DFT results

Ta_i in diamond cubic Si (Fd-3m) (charge +1, spin 1, about C3v symmetry, nucleus: Si with 4 Si at 2.34 to 2.46 Å and 1 Ta at 2.81 Å, 2.81 Å from the atom with the most spin, mean of 3 alike) was studied in DD-PBE0 on HSE06 geometries (remark: the ground state is unsure; sensitive to the k-mesh; the isotropic part lacks core polarization), where its isotropic hyperfine constant a(²⁹Si) equals 1.29 MHz and its axial spin-dipolar term b of the ²⁹Si A-tensor (A∥ = a_iso + 2b) equals -2.17 MHz.
Within PBEsol on HSE06 geometries, V_Si-P_Ge in zincblende SiGe (F-43m) (an ordered alloy, charge -2, spin 1/2, about Cs symmetry, nucleus: Si with 4 Ge at 2.40 to 2.41 Å, 6.22 Å from the atom with the most spin, mean of 2 alike) (remark: the isotropic part lacks core polarization) is found to have an isotropic hyperfine constant a(²⁹Si) of -8.09 MHz and an axial spin-dipolar term b of the ²⁹Si A-tensor (A∥ = a_iso + 2b) of -0.82 MHz.